rutile VO2 in P42/mnm, (001) surface, 4.2 Å film / MACE-MPA-0 (machine-learned potential) / surface energy σ 1.39 J m-2
VTaSe$_{4}$ in Cmmm, (010) surface plane, 8.9 Å slab / DFT (PBEsol) / net magnetic moment μ 0.30 Bohr magnetons per atom
CuPt-ordered In$_{0.5}$Ga$_{0.5}$P / r2SCAN meta-GGA / bulk modulus B 75 GPa
B2 CsCl, neutral F interstitial (F$_{\mathrm{i}}$), 32-atom host supercell / DFT (PBEsol) / total magnetic moment per cell 1 Bohr magnetons / largest atomic spin magnetic moment 0.366 Bohr magnetons
InGaAlAs$_{3}$ in P3m1 / MACE-MPA-0+D3(BJ) (machine-learned potential) / modulus of rigidity (Hill average) 27.68 GPa / E$_{VRH}$ 73.33 GPa / second-order elastic constant C$_{11}$ 116.7 GPa / second-order elastic constant C$_{12}$ 50.08 GPa / second-order elastic constant C$_{13}$ 40.73 GPa / second-order elastic constant C$_{33}$ 130.9 GPa
In$_{3}$Al$_{3}$Sb$_{2}$PAs$_{3}$ in P31m / DFT-LDA (remark: doubtful: it includes the strain energy of another functional's geometry) / heat of formation -0.23 eV/atom
Cd$_{6}$S$_{5}$Se in Cm / PET-OMat-S (machine-learned potential) / heat of formation -0.64 eV/atom
Pt$_{6}$GaBi in P4/mmm, Zn-on-Ga substitution (Zn$_{\mathrm{Ga}}$), 1 in every 4 substituted / DFT (PBE) / lattice constant a 4.065 angstrom / unit-cell parameter c 8.056 angstrom / ⟨d⟩ from the doped site to its 12 NNs 2.797 angstrom / relative change in volume per atom -0.253 %
CoNi$_{2}$Si$_{6}$ in P$\bar{3}$m1, (11$\bar{2}$0) surface plane, 3.8 Å slab / PET-OMat-S (machine-learned potential) / surface energy σ 1.37 J m-2
Cd4HgS5 in I-4m2, (100) surface, 4.2 Å film / LAK / VBM depth below vacuum 6.18 eV
vacancy-ordered double perovskite Cs$_{2}$PtI$_{6}$, (111) surface plane, 13.0 Å slab / HSE06@PBE / electron affinity χ 4.49 eV
3R-WS2 in R3m, sheet, 1 layer / PET-OMat-S+D3(BJ) (machine-learned potential) / cleavage energy 0.52 J m-2
HfSiC2 in P3m1, neutral C-on-Si antisite (site 2 of 3), 36-atom cell / HSE06@PBE / calculated width of the largest electronic gap close to E$_{F}$ 1.295 eV / calculated energy separation between the highest filled and lowest empty states 1.295 eV
willemite-II Si$_{3}$N$_{4}$, neutral H interstitial (H$_{\mathrm{i}}$), 28-atom supercell, elemental reference states / r2SCAN meta-GGA / formation energy E$_{f}$ 3.78 eV
HfCoNiSi2 in I-4m2 / WC / calculated VBM–CBM gap 0.00 eV
TiNbRu2 in P4/mmm / DFT (PBEsol) / density of states within about 0.2 eV of the Fermi energy 0.753 states/eV per atom / ⟨v$_{F}$⟩ 3.533 10⁵ m/s
TaNb$_{2}$N$_{3}$ in P$\bar{6}$m2, neutral Ta-site vacancy (V$_{\mathrm{Ta}}$), 24-atom host supercell / DFT (PBEsol) / average nearest-neighbor outward relaxation at the defect site 0.084 angstrom / largest host-atom relaxation distance 0.111 angstrom
ordered In$_{0.4}$Ga$_{0.6}$Sb in C2, neutral In antisite on the Ga site (In$_{\mathrm{Ga}}$) (site 1 of 2), 30-atom supercell, elemental reference states / PET-MAD-S 1.6 (machine-learned potential) / formation energy E$_{f}$ 0.04 eV
B2 PdCu in Pm$\bar{3}$m, (110) surface plane, 18.8 Å slab / PET-MAD-S 1.6 (machine-learned potential) / surface energy σ 1.65 J m-2
ilmenite-type ZnSnO3 in R-3 / DFT (PBE) / low-frequency dielectric constant 15.9
GeCr$_{2}$SiTe$_{6}$ in R3 / PBE+D3(BJ) (remark: doubtful: the gap is so narrow that the bands may be crossed or inverted) / calculated VBM–CBM gap 0.11 eV
CoAu3Cu2Sn6 in P-3m1 / PET-OMat-S (machine-learned potential) / second-order elastic constant C$_{44}$ 32.37 GPa
MgCd$_{2}$Zn$_{2}$Te$_{5}$ in R3m, (11$\bar{2}$0) surface plane, 6.7 Å slab / r2SCAN meta-GGA / VBM depth below vacuum 5.57 eV
TiVO$_{4}$ in I$\bar{4}$m2, (100) surface plane, 5.7 Å slab / r2SCAN meta-GGA (remark: doubtful: it includes the strain energy of another functional's geometry) / surface energy σ 0.65 J m-2